Computed values

bare AlN(10-10), surface Al atom (bonded to 3 N, and to N of the adsorbate; 0.1 Å above the adsorbate-free surface's top heavy atom) beside intact adsorbed SiMe3(NHSiMe3), coverage 0.59 per nm² by r2SCAN+rVV10 (remark: at best metastable, as a reacted form is lower) => shortest bond length Al-N 1.80 Å, longest bond length Al-N 1.90 Å, bond length Al-N (to the adsorbate) 2.09 Å